According to ωB97M-V//ωB97X-D3(BJ), the pre-reactive complex for gas-phase ligand exchange between MoOCl₃ and AlI₃ to form MoOCl₂I and AlClI₂ (doublet) (remark: not checked against measurements) has an enthalpy at 298 K relative to the separated reactants of -93.2 kJ/mol.
At the r2SCAN+rVV10 level, the reaction Si-O + H2O → Si-OH + H-O of one molecule with one Si-O bond in organosilicate glass (SiCOH) with one methyl group to each Si (modelled as Si22C22O33H66) (at one 1.63 Å bond picked as typical, with the attacked Si bonded to 3 O and 1 C, and the leaving O to 2 Si at an angle of 130° to the bond, with the molecule beside it, before it reacts) (remark: the glass is a bond-switching model) shows a distance from the attacked Si to the leaving O of 1.64 Å, a distance from the attacked Si to the molecule's O of 3.92 Å, a distance from the molecule's O to the transferred H of 0.97 Å and a distance from the leaving O to the transferred H of 1.92 Å.
According to r2SCAN, substitutional Ru on the Ta site in amorphous Ir₄₅Ta₅₅ (mean over sites) (remark: not checked against measurements; a learned potential made the glass; only 2 sites gave a value; sites were chosen for an easy hop of the host's atom) has a binding energy to a neighbouring Ta vacancy (positive if they attract) of -0.85 eV and a barrier to hop into a neighbouring Ta vacancy of 0.75 eV.
At the r2SCAN with HSE06 band edges level, Mg on Zr's site in HfZrO4 (P21) (an ordered alloy, with the pure elements as reservoirs) (remark: not checked against measurements) shows a formation energy with Fermi level in mid gap of 4.07 eV and a most stable charge with Fermi level in mid gap of -2 e.